Formula & Space group & System & Theory & Remark & d_min(Ce–O) at peak stress (neighbor pairs of the unstrained lattice) [Å] & d_max(Ce–O) at peak stress over pairs that are neighbors at zero strain [Å] & d_min(O–O) at peak stress (neighbor pairs of the unstrained lattice) [Å] & Maximum O-O distance at maximum stress among pairs that are neighbors at zero strain [Å] \\
\hline
CeO2 & #225 & fluorite-type structure, in shear on (001) along [100], other stresses relaxed & r2SCAN & past the first instability in r2SCAN & 2.18 & 2.82 & 2.72 & 3.14 \\